| Compound | Method | ΔE_ZPE from the free gas to the transition state for permeation [eV] |
|---|---|---|
| one HF molecule on suspended graphene containing a double vacancy whose 4 edge atoms are replaced by N | r2SCAN+rVV10 | 0.062 |